Simulation summary

Q: What does r2SCAN+rVV10 give for a slab model of the orthorhombic Pca21 HfO2 (110) surface (free-standing, 8 cation layers) (polar axis c, with 3 × (O replaced by NH) on each face per 36 Å² cell) (remark: not checked against measurements; sensitive to the arrangement of H)?
A: The magnitude of the vacuum-level step across the film is 0.01 eV and the ionisation potential shift relative to the clean slab (measured from the bulk valence band maximum, averaged over the two faces) is -0.08 eV.

Q: What does PBEsol on r2SCAN+rVV10 geometries give for an unsupported (101) nanosheet comprising 5 cationic layers of t-ZrO2 (P42/nmc) (indexed on a 3.6 × 3.6 × 5.2 Å cell, with 2 × (O replaced by NH) on each face per 45 Å² cell) (remark: not checked against measurements; sensitive to the arrangement of H)?
A: The magnitude of the vacuum-level step across the film is 0.00 eV.